| crystal | symmetry | method | result |
|---|---|---|---|
| In2P3N7 | P-421m | r²SCAN | formation energy -0.42 eV per atom |
| BiCl₃Lu₂O₃ | P2₁/m, No. 11 | DD-RSH-CAM with spin-orbit coupling | theoretical Eg 6.14 eV |